Simulation summary

With HSE06 hybrid DFT, we obtain for Cs2IrF2Br4 in C2/m, no. 12 a calculated energy gap between occupied and unoccupied states of 1.699 eV and a maximum atom-resolved spin moment of 0.603 μB.
Calculations on Si replacing Al in TaFe2Al in P4/mmm, no. 123 (1 out of 8) with HSE06 hybrid DFT yield a calculated energy gap between occupied and unoccupied states of 0.000 eV and a maximum atom-resolved spin moment of 0.203 μB.
With GGA-PBEsol, we obtain for a neutral As-on-Al antisite (site 1 of 3) in Ga4Al3As6Sb in Cm (56-atom cell) a calculated energy gap between occupied and unoccupied states of 0.000 eV.
Calculations on vanadium replacing Zr in ZrSnS4 in P2_1, no. 4 (1 out of 4) with GGA-PBEsol yield a calculated energy gap between occupied and unoccupied states of 0.125 eV.
Calculations on the neutral Cl self-interstitial in InSbCl6 in P312, no. 149 (24-atom supercell) with HISS yield a calculated energy gap between occupied and unoccupied states of 1.982 eV, a total spin magnetic moment of the cell of 1 μB and a maximum atom-resolved spin moment of 0.514 μB.
With GFN1-xTB (tight binding), we obtain for Se replacing Si (site 2 of 2) in 4H-SiC (1 out of 16) a calculated energy gap between occupied and unoccupied states of 0.762 eV.
With HSE06 hybrid DFT, we obtain for Sb replacing Pt in PtTeCl2 in P2_1/m, no. 11 (1 out of 8) a calculated energy gap between occupied and unoccupied states of 0.770 eV, a total spin magnetic moment of the cell of 1 μB and a maximum atom-resolved spin moment of 0.206 μB.
With HSE06 hybrid DFT, we obtain for the neutral N vacancy (site 1 of 5) in ordered In0.8Ga0.2N in R3m, no. 160 (30-atom supercell) a calculated energy gap between occupied and unoccupied states of 0.000 eV.
Calculations on a neutral Sn vacancy (6-fold site) in Mn3Sn2S2 in R-3m (28-atom cell) with HSE06 hybrid DFT (remark: doubtful: the moment doesn't fit the electron count, so bands are partly filled on this k-mesh) yield a calculated energy gap between occupied and unoccupied states of 0.000 eV, a total spin magnetic moment of the cell of 38.25 μB and a maximum atom-resolved spin moment of 3.370 μB.
Calculations on Sn substituting for Al in CuZn2AlTe4 in I-42m (1 in 5) with B3LYP yield a calculated energy gap between occupied and unoccupied states of 0.802 eV, a total spin magnetic moment of the cell of 1 μB and a maximum atom-resolved spin moment of 0.117 μB.
Calculations on Co replacing Al in WAlO4 in C2/m, no. 12 (25% Co substitution) with GGA-PBEsol yield a calculated energy gap between occupied and unoccupied states of 0.000 eV.
Calculations on Ir replacing In in hexagonal InGaO3 (1 out of 8) with DD-r2SCANH yield a calculated energy gap between occupied and unoccupied states of 2.634 eV.
With DFT-LDA, we obtain for Pd replacing Ag in Ag2O3 in Fdd2, no. 43 (1 out of 12) a calculated energy gap between occupied and unoccupied states of 0.000 eV.
With HSE06 hybrid DFT, we obtain for Au replacing Ge in chalcopyrite CdGeAs2 in I-42d, no. 122 (1 out of 8) a calculated energy gap between occupied and unoccupied states of 0.000 eV.
Calculations on the neutral In vacancy (site 5 of 5) in In5GaPSb5 in Cm, no. 8 (36-atom supercell) with HSE06 hybrid DFT yield a calculated energy gap between occupied and unoccupied states of 0.000 eV.
Calculations on Sb replacing Te (next to 4 Hg) in Hg4Zn2Se3Te3 in Pm, no. 6 (1 out of 6) with r2SCAN+rVV10 (remark: doubtful: the moment doesn't fit the electron count, so bands are partly filled on this k-mesh) yield a calculated energy gap between occupied and unoccupied states of 0.000 eV.
Calculations on Hg5SSeTe3 in Cm, no. 8 with optPBE-vdW yield a calculated energy gap between occupied and unoccupied states of 0.000 eV.
Calculations on P replacing O (site 2 of 4) in CaTiGe2O7 in C2, no. 5 (1 out of 21) with DFT-LDA yield a calculated energy gap between occupied and unoccupied states of 0.438 eV.
Calculations on BiSb2Te3 in P-3m1, no. 164 with HSE06+D3(BJ) yield a calculated energy gap between occupied and unoccupied states of 0.021 eV.
Calculations on Fe replacing Si in Mg2SiO4 in P-3m1, no. 164 (1 out of 6) with r2SCAN meta-GGA (remark: doubtful: the run may have ended in a false, metastable or unconverged electronic or spin state) yield a calculated energy gap between occupied and unoccupied states of 0.000 eV.
Calculations on Ga replacing Sn in ordered Si0.5Ge0.4Sn0.1 in Cm, no. 8 (1 out of 5) with DFT-LDA yield a calculated energy gap between occupied and unoccupied states of 0.000 eV.
With r2SCAN50, we obtain for Ta replacing Sn in 1T-SnS2 (1 out of 9) a calculated energy gap between occupied and unoccupied states of 0.000 eV and a maximum atom-resolved spin moment of 0.500 μB.
Calculations on In3PAsSb in Pm, no. 6 with HSE06 hybrid DFT yield a calculated energy gap between occupied and unoccupied states of 0.163 eV.
With HSE06 hybrid DFT, we obtain for Eu replacing Gd (site 2 of 3) in monoclinic Gd2O3 (1 out of 12) a calculated energy gap between occupied and unoccupied states of 3.359 eV, a total spin magnetic moment of the cell of 83 μB and a maximum atom-resolved spin moment of 6.931 μB.